Calculated properties

formula, space group, case, theory, remark, result, expt.
Ti2Ag, I4/mmm, -2% axial strain in the [100] direction, DFT-LDA, -, lowest optical-branch frequency at the BZ center (negative for an imaginary mode) 128.1 cm⁻¹, -
RbLiCdF6, P312, -, r²SCAN, "doubtful: a missing or small moment may come from starting with too little spin, or none", lowest optical-branch frequency at the BZ center (negative for an imaginary mode) 64.69 cm⁻¹, -
Al2PSb, Pmc21, -, GGA-PBEsol, -, lowest optical-branch frequency at the BZ center (negative for an imaginary mode) 50.26 cm⁻¹; isotropic average of the lattice thermal conductivity tensor at 300 K 24.16 W/(m·K); mean κ_lat of the monoisotopic crystal at T = 300 K 24.46 W/(m·K), -
AgCu, P63/mmc, at the lattice parameters of SnCu, DFT-LDA, -, lowest optical-branch frequency at the BZ center (negative for an imaginary mode) 58.70 cm⁻¹, -
inverse perovskite Sc3InN, -, -, optB88-vdW, -, lowest optical-branch frequency at the BZ center (negative for an imaginary mode) 147.5 cm⁻¹, -
ScPt2Si2, I4/mmm, on the lattice of ScNi2Si2, GGA-PBEsol, -, lowest optical-branch frequency at the BZ center (negative for an imaginary mode) 95.71 cm⁻¹, -
chalcopyrite AgInTe2, -, "biaxial ε_∥ = -2.4%, (100) plane", HSE, -, lowest optical-branch frequency at the BZ center (negative for an imaginary mode) 29.65 cm⁻¹, -
HfTiPd2W2, Imm2, -, PET-OMat-S (machine-learned potential), -, lowest optical-branch frequency at the BZ center (negative for an imaginary mode) -35.42 cm⁻¹, -
Cs2Sn2Cl5I, Amm2, "biaxial ε_∥ = +2%, (001) plane", HSE, -, lowest optical-branch frequency at the BZ center (negative for an imaginary mode) -117.8 cm⁻¹, -
ZnO, P42/mnm, -, LDA+U, -, lowest optical-branch frequency at the BZ center (negative for an imaginary mode) 49.87 cm⁻¹; mean high-frequency relative permittivity 4.042; direction-averaged n(0) 2.010, "ZnO (P63mc): electronic permittivity = 3.7 (optical frequencies), refractive index = 2.02 (average, white pigment)"
ThOsH6, R-3m, at 2 GPa, HSE, -, lowest optical-branch frequency at the BZ center (negative for an imaginary mode) 67.85 cm⁻¹, -
Li2PbBr4, C2/m, -, GGA-PBEsol, -, lowest optical-branch frequency at the BZ center (negative for an imaginary mode) 21.69 cm⁻¹; mean high-frequency relative permittivity 3.895; direction-averaged n(0) 1.974, -
Pd4Sn, Cmmm, -, PET-OMat-S (machine-learned potential), -, lowest optical-branch frequency at the BZ center (negative for an imaginary mode) 102.3 cm⁻¹, -
CuGaSn, P4/nmm, -, GGA-PBEsol, -, "lowest optical-branch frequency at the BZ center (negative for an imaginary mode) 58.74 cm⁻¹; ρ_ab (phonon-limited, 300 K) 8.965 μΩ cm; c-axis ρ_e-ph at 300 K 11.96 μΩ cm; electron-phonon mass enhancement parameter λ 0.533; electron mean free path (EMFP) at 300 K 10.22 nm", -
TaTiMo2, C2/m, -, GGA-PBEsol, -, lowest optical-branch frequency at the BZ center (negative for an imaginary mode) 138.3 cm⁻¹; electron-phonon mass enhancement parameter λ 0.698; electron mean free path (EMFP) at 300 K 4.608 nm, -
BaCa3Zn2, P4mm, -, PET-OMat-S (machine-learned potential), -, lowest optical-branch frequency at the BZ center (negative for an imaginary mode) 41.57 cm⁻¹, -
MgZrRu4, F-43m, -, GGA-PBEsol, -, lowest optical-branch frequency at the BZ center (negative for an imaginary mode) 81.34 cm⁻¹, -
LaNbAl4, F-43m, -, HSE, -, lowest optical-branch frequency at the BZ center (negative for an imaginary mode) 89.03 cm⁻¹, -
Ga5AlP4Sb2, Pmm2, "biaxial ε_∥ = +1.5%, (001) plane", GGA-PBEsol, -, lowest optical-branch frequency at the BZ center (negative for an imaginary mode) 50.44 cm⁻¹, -
Ti2CSi MAX phase, -, "biaxial ε_∥ = +0.5%, (0001) plane", r²SCAN, -, lowest optical-branch frequency at the BZ center (negative for an imaginary mode) 120.5 cm⁻¹, -
CdZn3SnO6, R3m, -, GGA-PBEsol, -, lowest optical-branch frequency at the BZ center (negative for an imaginary mode) 42.49 cm⁻¹, -
Mn2CoGe, F-43m, "(001)-plane biaxial strain: -3%, cell clamped out of plane", PET-OMat-S (machine-learned potential), -, lowest optical-branch frequency at the BZ center (negative for an imaginary mode) 236.1 cm⁻¹, -
SrZnOTe, P63mc, "biaxial ε_∥ = -0.75%, (10-10) plane", r²SCAN, -, lowest optical-branch frequency at the BZ center (negative for an imaginary mode) 43.94 cm⁻¹; mean high-frequency relative permittivity 5.470; direction-averaged n(0) 2.339, -
BaSrAl4S4Se4, C222, at a pressure of 6 GPa, GGA-PBEsol, -, lowest optical-branch frequency at the BZ center (negative for an imaginary mode) 17.80 cm⁻¹; mean high-frequency relative permittivity 5.745; direction-averaged n(0) 2.397, -
CdGeSe2, P4/mmm, -, GGA-PBEsol, -, lowest optical-branch frequency at the BZ center (negative for an imaginary mode) -92.59 cm⁻¹, -
SiBr2Cl, C2/m, -, BEEF-vdW, -, lowest optical-branch frequency at the BZ center (negative for an imaginary mode) 17.19 cm⁻¹, -
InGa4As5, R3m, -, GFN1-xTB (tight binding), -, lowest optical-branch frequency at the BZ center (negative for an imaginary mode) 22.78 cm⁻¹, -
ScZn2Al, P4/mmm, -, PET-OMat-S (machine-learned potential), -, lowest optical-branch frequency at the BZ center (negative for an imaginary mode) 106.2 cm⁻¹, -
Cd3Sn3Se2Te4, C2/m, -, PET-MAD-S 1.6 (machine-learned potential), -, lowest optical-branch frequency at the BZ center (negative for an imaginary mode) -29.67 cm⁻¹, -
BAlAs2, Pmm2, +1.5% biaxial strain in the (001) plane, PET-OMat-S+D3(BJ) (machine-learned potential), -, lowest optical-branch frequency at the BZ center (negative for an imaginary mode) 60.63 cm⁻¹, -
LaScIn2O6, R-3, -1.6% axial strain in the [11-20] direction, r²SCAN, -, lowest optical-branch frequency at the BZ center (negative for an imaginary mode) 103.5 cm⁻¹; mean high-frequency relative permittivity 3.873; direction-averaged n(0) 1.968, -
Na3InP2O8, C2/m, -, SevenNet-0+D3(BJ) (machine-learned potential), -, lowest optical-branch frequency at the BZ center (negative for an imaginary mode) 42.00 cm⁻¹, -